Calculated properties

At the rev-vdW-DF2 level, the band of the Si-H stretch of SiH bonded to three Si (2 modes per cell) at the reacting site after the step Cl* + H* → HCl(g) (at two bonded surface atoms (Si-Cl and Si-H)) on otherwise hydrogen-covered silicon (110) face (cell area 1.3 nm²) (remark: not checked against measurements; the product may have lower forms) shows an infrared intensity per cell for polarization perpendicular to the surface of 20 km/mol.
In the lab, NiBe (Pm-3m) shows a = 2.616 Å (CsCl type). At the GGA-PBEsol level, NiBe (space group Pm-3m) (remark: the lattice has imaginary phonons at 295 K in one or more functionals) shows a lattice constant a of 2.5829 Å.
According to HSE, a Zn-on-In substitution (ZnIn) in cubic In2O3 (charge 0, spin 1/2, on the In site with 6 O at a mean 2.19 Å, about C2 symmetry, nucleus: In with 6 O at 2.12 to 2.24 Å, 4.93 Å from the atom with the most spin, mean of 2 alike) (remark: a lower, rearranged state exists; the isotropic part lacks core polarization) has an A(¹¹⁵In) principal value (smallest in magnitude) of -14.7 MHz, an A(¹¹⁵In) principal value (second largest in magnitude) of -16.2 MHz and a ¹¹⁵In HFC tensor principal value of greatest magnitude of -16.4 MHz.
According to PBE0-D3(BJ), the gas-phase reaction Ga(tBu)Cl2 → GaHCl2 + Me2C=CH2 (remark: the same calculation in ωB97M-V missed its lab check) has a Δ‡H at 298 K (one step) of 191.6 kJ mol⁻¹ and an entropy of activation at 298 K and 1 bar (one step) of -16 J/(mol K).
According to r2SCAN+rVV10, the etch step (*Ge)2(*GeH)Si(OH) + H2O(g) → (*Ge)(*GeH)Si(OH)2 + *GeH (H2O breaking the Si-Ge back bond) on hydrogen-passivated Si0.5Ge0.5(100)-2×1 surface with a single H bonded to every dimer atom (at the Si atom initially bonded to one O (1.66 Å) and three Ge (2.39, 2.39, 2.46 Å), 2.39 Å bond cleaved, 1.22 nm² surface cell) (remark: one random arrangement of the alloy) has a Si-O distance at the transition state (a bond that the reaction forms) of 1.82 Å, a Ge-H distance at the transition state (a bond that the reaction forms) of 2.07 Å, a scissile O–H bond length in the transition structure of 1.04 Å and a scissile Si–Ge bond length in the transition structure of 3.20 Å.
According to rev-vdW-DF2, CH3CH(CH)NC(CH3)O adsorbed on the Co (0001) facet has a d_min(C–Co), adsorbate C to surface Co of 1.94 Å, a d_min(N–Co), adsorbate N to surface Co of 1.94 Å, a d_min(O–Co), adsorbate O to surface Co of 1.95 Å, a longest C–C bond in the adsorbed species of 1.54 Å, a length of the longest C-N bond within the adsorbed species of 1.48 Å and a carbon–oxygen bond length in the adsorbate of 1.29 Å.
According to LAK on r2SCAN geometries, an O atom (bonded to 1 In, 1 Ga and 2 Zn at 1.89 to 2.29 Å) in low-density a-InGaZnO4 model with ρ = 4.75 g·cm⁻³ (undefected host, quenched structure no. 7) (remark: such values missed their lab check; a learned potential made the glass; the sign means little, as η is near 1) has a ¹⁷O quadrupolar coupling constant C_Q of 1.57 MHz.
According to rev-vdW-DF2, the reaction HCHO* → CH2* + O* on N/Ti-terminated TiN(100) (remark: the barrier may be too low, as DFT didn't follow the whole path) has a breaking C-O bond distance at the TS of 2.23 Å, a magnitude of the imaginary vibrational wavenumber at the saddle point, slab kept rigid of 269 cm-1, a Q_ads^TS (Bader, net) of -1.20 e and a zero-point energy correction to the forward activation energy of -0.07 eV.